Calculated properties

crystal; space group; case; theory; remark; calculated HOMO-LUMO energy gap ΔEHL [eV]
AgAuF6; P312, trigonal; S-for-F substitution, 1-in-18 replacement; PBEsol; -; 0.108
GaInB2As4; P1, triclinic; Ge-for-Ga substitution, 1-in-4 replacement; r2SCAN+SOC; -; 0.000
Zn4RhSc; F-43m, cubic; neutral vacancy on the Sc sublattice, 24-atom host supercell; HSE06; -; 0.000
Cr2MnSrO8; P-3, trigonal; -; AM05; not the ground state; 0.761